Simulation summary

[r2SCAN shifted to the HSE06 gap with spin–orbit coupling] Li3PoO3(OH) (space group P21/m): refractive index at 589 nm nearly normal to the ab plane = 1.87, refractive index nb at 589 nm = 1.96, refractive index n at 5° from [100] (λ = 589 nm) = 1.96
[DFT (r2SCAN)] Zr2RuIn (space group P2/m, no. 10): real part ε1 of the complex permittivity for 633 nm light = 1.4, imaginary dielectric function ε2(633 nm) = 28
[DFT (r2SCAN)] YZr3N4 (space group Pm-3m, no. 221): Y 4d PDOS per atom integrated over occupied states = 1.7, yttrium 4d band centre (filled states only, Fermi level at zero) = -4.42 eV, Zr 4d PDOS per atom integrated over occupied states = 2.4, zirconium 4d band centre (filled states only, Fermi level at zero) = -4.11 eV, N 2p PDOS per atom integrated over occupied states = 4.1, nitrogen 2p band centre (filled states only, Fermi level at zero) = -4.87 eV
[r2SCAN+rVV10] C7H17Cl3NOTa (space group P-1): formation energy per atom = -0.5 eV per atom